Computed values

the gas-phase ligand exchange SiBr4 + SiH3N(CH3)2 → SiBr3N(CH3)2 + SiH3Br / ωB97M-V//ωB97X-D3(BJ) (remark: not checked against measurements) / Gibbs energy of reaction at 400 °C and 1 bar -38.0 kJ/mol
ordered Hf0.5Zr0.5O2 (Pc, no. 7), Au(Hf) defect, spin magnetic moments of 1 and 0 μB in charge states 0 and -1, respectively / DD-r²SCAN (remark: such barriers missed their lab check, and real ones can be far lower) / Marcus capture barrier (electron capture at charge 0) 2.35 eV
N diffusion along the coincidence interface between Cu (111) and Ru (0001), domain matching at 13:12 surface unit cells, 16.1° twist, Ru carrying strains of -2.7% and -2.7% / r2SCAN (remark: this method missed its lab check; an idealized interface) / energy of the interstitial N above the most stable state of N there 0.00 eV
amorphous gallium-zinc oxide (1:1 Ga:Zn), O atom (bonded to 2 Ga and 1 Zn; 4.00 Å from the defect) at interstitial H (charge -1; as H on metal; nearest metals Zn at 1.6 Å, Zn at 1.7 Å, Ga at 3.2 Å, Ga at 3.2 Å and Ga at 3.5 Å) / LAK on r²SCAN geometries (remark: such values missed their lab check; a learned potential made the glass; usually not the lowest form at this charge; includes a lasting rearrangement of the glass) / quadrupole coupling C_Q of ¹⁷O 3.67 MHz
monolayer GaSe-type AlSe on a polar monolayer of CuInP2Se6, √3×√3 on 1×1 cells, rotated by 30°, the polar layer strained to fit, the polar layer's dipole towards GaSe-type AlSe, which lies on its side with the Cu / optB86b-vdW (remark: not checked against measurements) / valence band maximum relative to the vacuum above -5.607 eV / conduction band minimum relative to the vacuum above -4.639 eV
ferroelectric lithium tantalate (R3c, no. 161), Rh(Li) defect / r²SCAN with HSE06 band edges (remark: a further charge may be stable; the carriers may be the host's own; a charge may not be stable) / highest stable charge 5 e
w-ZnO(0001) capacitor (Cu(111) electrodes, shorted, V = 0), single-domain film of 8 cation layers, abrupt interfaces, fcc-Cu coherently strained to the film / r²SCAN+rVV10 (remark: not checked against measurements) / out-of-plane strain in the film's middle (relative to the bulk at the same in-plane lattice) 0.2 % / mean out-of-plane polar cation-anion offset in the bulk 0.63 Å
wurtzite zinc oxide, Ru(Zn) defect, defect charge 0, total spin 2, approximate point group Cs / HSE06 / net spin on all the O atoms 0.66 electrons / net spin on all the Ru atoms 3.27 electrons / net spin on all the Zn atoms 0.08 electrons